According to HSE06 with spin–orbit coupling, the GaSb/Al0.8125In0.1875As heterojunction (substrate: In0.625Al0.375As(001)) has a CBO (Al0.8125In0.1875As − GaSb) of -0.155 eV, a VBO (GaSb − Al0.8125In0.1875As) of 1.15 eV, a calculated energy gap of GaSb of 0.688 eV and a calculated energy gap of Al0.8125In0.1875As of 1.68 eV. At the DD-r²SCANH with spin-orbit coupling level, Hf2PbO6 (space group P42/mnm, No. 136) shows a difference between the lowest direct and fundamental band gaps (E_dir − Eg) in DD-r2SCANH of 0.00 eV. According to r²SCAN+rVV10 with HSE06 band edges, the CaS(100)/OsSb2(010) heterointerface has a VBO (CaS − OsSb2) of -0.295 eV and a CBO (CaS − OsSb2) of 2.22 eV. According to r²SCAN+rVV10 with HSE06 band edges, P-3m1 MgBr2(0001) on P-4m2 HgCdTe2(001) [zincblende (100)] has a VBO (MgBr2 − HgCdTe2) of -2.99 eV and a CBO (MgBr2 − HgCdTe2) of 2.04 eV. According to r²SCAN+rVV10, CaF2(110)/Ca2Nb2O7(110) has a work of separation W_sep of 0.990 J/m², a closest atomic contact across the interface of 2.11 Å and an interface dipole (ID) of -0.907 eV. According to DFT (r2SCAN), the (001) surface of MnFe4CoRh2 (space group P4/nmm) has a surface energy per unit area of 2.02 J/m². At the DFT (r2SCAN) level, Mn3Fe3Co2Ni4 (space group P4/mmm) shows a bulk elastic modulus of 171 GPa. At the r²SCAN+rVV10 with HSE06 band edges level, a ZrS(001)/AlN(10-10) Schottky contact (remark: this method failed a lab check: a barrier's change between two metals on one substrate) shows a φBn of 2.44 eV and a φBp of 3.20 eV.